First-principles data

NiAgIn (space group Cmcm) | DFT (r2SCAN) | orbital-resolved DOS at E<sub>F</sub> for Ni 3d (eV⁻¹ per Ni atom) 0.70 | orbital-resolved DOS at E<sub>F</sub> for Ag 4d (eV⁻¹ per Ag atom) 0.046 | orbital-resolved DOS at E<sub>F</sub> for In 5s (eV⁻¹ per In atom) 0.088 | orbital-resolved DOS at E<sub>F</sub> for In 5p (eV⁻¹ per In atom) 0.36
Mo<sub>4</sub>V<sub>5</sub>Ti<sub>2</sub> (space group C2/m) | DFT (r2SCAN) | intraband plasma frequency 5.08 eV | rms band velocity at the Fermi level 3.54 ×10⁵ m/s | bulk resistivity × electron mean free path 7.22 ×10⁻¹⁶ Ω m² | lowest plasma frequency ω<sub>p</sub> 4.15 eV | maximum plasma frequency 6.15 eV | figure of merit ρλ along the optimal transport axis 4.91 ×10⁻¹⁶ Ω m²
Ba<sub>4</sub>OF<sub>6</sub> (space group P4<sub>2</sub>/nmc) | DFT (r2SCAN) | electron effective mass 0.60 m_e
TiLi<sub>2</sub>Rb<sub>3</sub>F<sub>9</sub> (space group P-3m1) | DFT (r2SCAN) | electron effective mass 49.00 m_e
In<sub>2</sub>S<sub>3</sub> (space group Cmc2<sub>1</sub>) | r2SCAN+rVV10 | m<sub>e</sub>*[100] 0.18 m_e | electron effective mass along the c axis 0.19 m_e | b-axis electron effective mass 0.20 m_e
Ga<sub>2</sub>RhLa (space group P2<sub>1</sub>/m) | DFT (r2SCAN) | volume per atom 20.1 A^3/atom
ScRb<sub>2</sub>F<sub>5</sub> (space group C2/m) | DFT (r2SCAN) | Bader partial charge averaged over Rb sites 0.91 e | Bader partial charge averaged over Sc sites 2.23 e | Bader partial charge averaged over F sites -0.81 e
BiTl<sub>2</sub>Cs (space group Pmmn) | r2SCAN+rVV10 | formation energy from the elements -0.28 eV/atom